First-principles data

1. tetragonal ZrTiSe4 in I-4m2, +4.5% biaxial strain parallel to (001), zero out-of-plane strain: PET-OMat-S (machine-learned potential) strain energy 49.73 meV atom⁻¹, mean in-plane stress (negative in compression) 6.086 GPa